Computed values

Q: What does transition-state theory on rev-vdW-DF2//r2SCAN+rVV10 give for the etch step (*O)3HfF + HF(g) → (*O)2HfF2···*OH (HF adding across the Hf-O back bond; Hf in place of the reacting Si atom) on low-cristobalite SiO$_2$(101) carrying 4.9 single silanol (≡Si–OH) sites per nm² (A$_{cell}$ = 1.63 nm²) (remark: r2SCAN+rVV10 missed its lab check on barriers; a lower path may exist)?
A: The log10 of the rate of crossing the barrier in s⁻¹ (from the gas at 1 Torr, per free site, 600 °C) is 4.9, the log10 of the rate constant of crossing the barrier in s⁻¹ (from the adsorbed state, 25 °C) is 6.3, the log10 of the rate constant of crossing the barrier in s⁻¹ (from the adsorbed state, 250 °C) is 9.2 and the log10 of the rate constant of crossing the barrier in s⁻¹ (from the adsorbed state, 600 °C) is 10.8.

Task: estimate the transition-state theory on HSE06-D3(BJ)//r2SCAN+rVV10 result for the reaction PH3(g) → PH2* + H* (dissociative adsorption) at two bonded surface atoms (bare Ge and bare Ge) on otherwise hydrogen-covered silicon (110) surface (in-plane supercell area 1.25 nm²) (remark: r2SCAN+rVV10 missed its lab check on barriers).
Answer: log10 of the rate of crossing the barrier in s⁻¹ (from the gas at 1 Torr, per free site, 400 °C) 3.0, log10 of the rate of crossing the barrier in s⁻¹ (from the gas at 1 Torr, per free site, 600 °C) 2.8, log10 of the rate of crossing the barrier in s⁻¹ (from the gas at 1 Torr, per free site, 800 °C) 2.8, log10 of the rate of crossing the barrier in s⁻¹ (from the gas at 1 Torr, per free site, 1000 °C) 2.8, log10 of the rate constant of crossing the barrier in s⁻¹ (from the adsorbed state, 400 °C) 6.4 and log10 of the rate constant of crossing the barrier in s⁻¹ (from the adsorbed state, 600 °C) 7.7

Q: What does transition-state theory on HSE06-D3(BJ)//r2SCAN+rVV10 give for the etch step (*Ge)(*Si)SiCl2 + HCl(g) → (*Si)SiCl3 + *GeH (HCl breaking the Si-Ge back bond; once the site has reacted with 1 Cl2; Ge in place of one of the site's Si neighbours) on silicon (100)-(2×1) with a single chlorine on each dimer atom (1.18 nm² slab cell) (remark: r2SCAN+rVV10 missed its lab check on barriers; includes the strain of a crowded layer)?
A: The log10 of the rate of crossing the barrier in s⁻¹ (from the gas at 1 Torr, per free site, 25 °C) is -19.9, the log10 of the rate of crossing the barrier in s⁻¹ (from the gas at 1 Torr, per free site, 250 °C) is -10.2, the log10 of the rate of crossing the barrier in s⁻¹ (from the gas at 1 Torr, per free site, 600 °C) is -4.9 and the log10 of the rate constant of crossing the barrier in s⁻¹ (from the adsorbed state, 25 °C) is -13.1.